Simulation summary

According to r2SCAN+rVV10, Bi1 Na1 Pa1 S4 [Imma, no. 74] has an atomic volume of 28 Å^3/atom. According to r2SCAN+U, O4 Pu1 Ra1 [Pbcm, no. 57] has an atomic volume of 17 Å^3/atom. According to r²SCAN, H6 K1 Rb3 Tl2 [P$\bar{3}$m1, no. 164] has an atomic volume of 23 Å^3/atom. According to r²SCAN, ZnSnP2O7 [P-1] has an atomic volume of 12 Å^3/atom. At the r2SCAN+U level, Rb2UCl4F2 [C2/m] shows an atomic volume of 28 Å^3/atom. At the r2SCAN+rVV10 level, Pb1 Se4 Tm2 [Pnma, no. 62] shows an atomic volume of 27 Å^3/atom. According to r²SCAN, Ba1 Os2 Si2 [Fddd, no. 70] has an atomic volume of 20 Å^3/atom. According to r2SCAN+rVV10, Na4 Po1 S1 [I4$_1$/amd, no. 141] has an atomic volume of 28 Å^3/atom. According to r²SCAN, Ag2 Ba1 Cr1 S4 [I$\bar{4}$2m, no. 121] has an atomic volume of 23 Å^3/atom. At the r²SCAN level, Mg5Pd6Ga [Immm] shows an atomic volume of 15 Å^3/atom. At the r²SCAN level, In4Ga3Sn [Pc] shows an atomic volume of 24 Å^3/atom. According to r2SCAN+rVV10, Ba2 S1 Sb2 Sr2 [I4/mmm, no. 139] has an atomic volume of 39 Å^3/atom. According to r²SCAN, Ca4 Pd5 Zr1 [P4/mmm, no. 123] has an atomic volume of 21 Å^3/atom. At the r2SCAN+rVV10 level, Br2 Cl1 Ga2 [P$\bar{1}$, no. 2] shows an atomic volume of 28 Å^3/atom. At the r2SCAN+U level, LaMnO4 [P21/c] shows an atomic volume of 14 Å^3/atom. At the r2SCAN+rVV10 level, C14H16N2O3 [P-1] shows an atomic volume of 9 Å^3/atom. According to r2SCAN+rVV10, Br2 Cu1 [C2/m, no. 12] has an atomic volume of 26 Å^3/atom. At the r2SCAN+rVV10 level, C32H30Ag2N4O8 [P-1] shows an atomic volume of 9 Å^3/atom. At the r²SCAN level, TlPb2AlF8 [P-1] shows an atomic volume of 16 Å^3/atom. At the r2SCAN+U level, Ag1 Co2 F8 Ni1 [Cmmm, no. 65] shows an atomic volume of 12 Å^3/atom. At the r²SCAN level, Se2 Sn1 Ta1 [P6$_3$/mmc, no. 194] shows an atomic volume of 24 Å^3/atom. At the r²SCAN level, Cl2 F4 K2 Rh1 [I4/mmm, no. 139] shows an atomic volume of 19 Å^3/atom. According to r²SCAN, Y5In3 [P63/mcm] has an atomic volume of 29 Å^3/atom. At the r²SCAN level, Mg2PuIrO8 [Cmmm] shows an atomic volume of 11 Å^3/atom.